formula	case	functional	remark	lattice thermal conductivity (a) [W/(m K)]	lattice thermal conductivity (b) [W/(m K)]	lattice thermal conductivity (c) [W/(m K)]
C14 TaCo2	temperature: 600 K	r2SCAN meta-GGA	metallic, and in good metals electrons carry most of the heat; the lattice part leaves out scattering by electrons, so may be too high	3.9	3.9	4.0